Simulation summary

## Mn2Li14O9 (P-3)
PBEsol+SOC results
net spin moment: 0.4 Bohr magnetons per atom

## GaMn4C2As (P-6m2), without spin polarization
AM05 results
density of states within about 0.2 eV of the Fermi energy: 1.181 states/eV per atom